Calculated properties

Crystal & Space group & System & Method & Remark & Ionization energy [eV] \\
\hline
ordered InAs0.2Sb0.8(1 0 0) slab & I-4, No. 82 & film 10.2 angstroms in thickness & GAM & doubtful: the cells may differ in a second way, such as a distortion that only some of them made, so their differences needn't come from the stated change & 4.6 \\
InGaSe3(0 1 0) slab & Cc, No. 9 & film 6.0 angstroms in thickness & SOGGA & - & 5.8 \\